First-principles data

Hg₂CdS₃ [Cc, monoclinic]; HSE06 with spin–orbit coupling; undoped Seebeck coefficient with scattering by density of states (600 K): -750 μV/K; undoped Seebeck coefficient with scattering by density of states (900 K): -485 μV/K